Computed values

Sb4MnSe8 (space group R-3m), +2.4% biaxial strain in the (0001) plane, other dimensions held by MS0 → density of states within about 0.4 eV of the Fermi level 0.403 states/eV per atom, spin polarisation near the Fermi level 12.63 %, largest spin moment on one atom 4.164 μB
C$_{11}$H$_{15}$CuCl$_2$N$_2$O$_2$ (space group P1, triclinic) by r2SCAN+D3(BJ)-ATM → calculated band gap 0.7 eV
C20H14N4 (space group P-1), at 6 GPa by vdW-DF2 → mean electron effective mass 1.50 m_e
Y$_3$CoTe (space group P2$_1$/m, monoclinic) by HSE12s → calculated band gap 0.0 eV
CdGeZn$_2$O$_4$ (space group P2/m, monoclinic) by HSE06+BSE → median energy of the optical transitions 5.382 eV
Zr$_4$TiTaN$_6$ (space group Amm2, orthorhombic) by PET-OMat-S (machine-learned potential) → formation energy -1.6 eV/atom
Pb$_3$Sn$_2$Se$_5$ (space group I4/mmm, tetragonal), -0.5% biaxial strain in the (001) plane by r2SCAN → lattice constant a 4.306 Å, lattice constant c 30.62 Å, density 7.335 g/cm³, mean distance to the nearest neighbour 3.024 Å, shortest distance from Se to its first shell of neighbours 2.995 Å, longest distance from Se to its first shell of neighbours 3.148 Å
CdGaAlSe$_2$TeS (space group P1, triclinic) by PBEsol → volume 26 Å³/atom